Computed values

β-gallium(II) sulfide (No. 194) by the single-layer tool (HSE06, on r2SCAN+D3's structure) => isolated monolayer bandgap (HSE06) 3.27 eV